At the DFT (r2SCAN) level, GaCr5 [P-3m1, No. 164] shows a bulk elastic modulus of 108 GPa. According to r2SCAN+rVV10, a BiAlB2O6(22-1) slab [C2, No. 5] has a surface energy γ of 1.0 J m-2. At the r2SCAN+rVV10 level, an indium antimonide-IV(100) slab [Cmcm, No. 63] shows a vacuum work function of 4.3 eV. In the lab, InSb (zinc blende, F-43m) shows a work function of 4.77 eV. At the DFT (r2SCAN) level, MoAl7Ag8O16 [P-3m1, No. 164] shows a net magnetic moment μ of 0.0 Bohr magnetons per atom. According to r2SCAN+rVV10, Ag3GdBr6 [C2, No. 5] has a bulk elastic modulus of 24 GPa. According to RPA, on RPBE's structures, a Ga2Rh3La(11-21) slab [P6/mmm, No. 191] has an adsorption energy of CO in the random phase approximation of -1.60 eV. According to hybrid DFT (HSE06), NbHfNa3Si3O12 [Cc, No. 9] has a calculated minimum direct band gap of 4.77 eV. At the DFT (r2SCAN) level, rhombohedral LaOF [R-3m] shows a depth of the hole polaron level of 2.06 eV and a STH binding energy of 0.612 eV. According to DFT (r2SCAN), TaNb6Au [Pm-3] has an average formation energy E_f for a vacancy set of 2.94 eV. At the DFT (r2SCAN) level, a NiSc6Te2(10-10) slab [P-62m, No. 189] shows a CH4 adsorption energy ΔE_ads in the molecular state from r2SCAN of -0.11 eV. According to DFT (r2SCAN), a Zn7Hg8AgO16(01-1) slab [P-1, No. 2] has a surface energy γ of 0.3 J m-2. According to the study of doping limits (r2SCAN+rVV10, against HSE06's band edges), Hg2Cd2ZnTe5 [I-4m2] has an E_CBM − E_pin for n-type doping of -0.10 eV, a p-type doping limit above the VBM of -0.35 eV and a doping limit (lesser of n-type and p-type) of -0.35 eV. According to hybrid DFT (HSE06), Tl3InO6 [R-3] has a calculated minimum direct band gap of 0.82 eV. At the an estimate of Ce³⁺'s light (r2SCAN+U ΔSCF and a learned potential's force constants) level, LuO2H [R-3m, No. 166] shows an estimated Ce³⁺ Stokes shift of 0.27 eV and an est. emission FWHM per band (Ce³⁺ doublet, 300 K) of 253 meV. At the DFT (r2SCAN) level, a Ru2SiB2(102) slab [I4/mmm, No. 139] shows a surface energy γ of 2.3 J m-2. At the the study of a defect (r2SCAN+rVV10, against HSE06's band edges) level, a Co atom occupying a Ga lattice site (Co(Ga)) in Ga4InSb5 [R3m, No. 160] shows a defect formation energy at mid-gap under the most favorable growth conditions of 1.13 eV. At the DFT (r2SCAN) level, Mg2In2Te5 [P-3m1] shows a net magnetic moment μ of 0.0 Bohr magnetons per atom. At the DFT (r2SCAN) level, Ag at an interstitial site (Ag(i)) in CrB-type yttrium monosilicide shows a single-atom silver binding energy in the host of -2.90 eV, a change in cell volume induced by one extra silver atom of 22.9 Å³ and a M_tot(host cell + one Ag atom) − M_tot(host cell) of 0.00 μ_B. According to r2SCAN+rVV10, a discandium carbide(10-13) slab [P-3m1, No. 164] has a vacuum work function of 3.1 eV. At the G0W0 from r2SCAN level, CdMg2O3 [P-3m1, No. 164] (start: r²SCAN) shows a lowest direct QP gap from one-shot GW starting from r2SCAN of 4.47 eV and an offset of the smallest direct gap above the band gap in G0W0 starting from r2SCAN of 0.12 eV. According to r2SCAN with the RPA's correction, a neutral N vacancy in rock-salt ScN [Fm-3m] has a formation energy of a neutral N vacancy including the random phase approximation correction of 3.19 eV. At the DFT (r2SCAN) level, 1T-tantalum disulfide shows a ρ_calc of 6.64 g/cm3, a decomposition energy (negative if stable) of 23 meV per atom, an atomization energy per atom of 5.80 eV per atom and a DOS at the Fermi level of 0.51 per eV per atom. As measured, TaS2 (P-3m1) has a density of 7.1 g/cm³ (1s, pycnometry). As measured, TaS2 (phase not stated) has a cohesive energy of 5.87 eV per atom. At the r2SCAN+rVV10 level, a y-yttrium disilicate(011) slab shows a surface energy γ of 1.3 J m-2. At the r2SCAN+U level, CaV3O6 [P21/c] shows a calculated electronic band gap of 0.4 eV.